First-principles data

a-Al2O3–largely disordered RuTl interface, interfacial oxygen 7 nm⁻² by r²SCAN with HSE06 band edges (remark: a learned potential made the glass; doubtful) → p-type barrier height 3.245 eV
6H-SiC(000-1) covered by NbRh by DFT (r2SCAN) → interface energy 0.89 J m⁻²
Mg in place of Ga or In at the interface of In0.25Ga0.75N on GaN(0001), 2.85×10¹⁴ per cm² by hybrid DFT (HSE06) → E(solute at interface) − E(solute in bulk GaN) -0.08 eV, E(solute at interface) − E(solute in bulk In0.25Ga0.75N) -0.01 eV, impurity energy difference (In0.25Ga0.75N bulk minus GaN bulk) -0.07 eV
Cu3PSe4(110)/MnF2(100) heterostructure by r²SCAN+rVV10 with HSE06 band edges → valence band offset ΔEv (positive if lower in MnF2) 1.79 eV, conduction band offset ΔEc (positive if lower in MnF2) -1.96 eV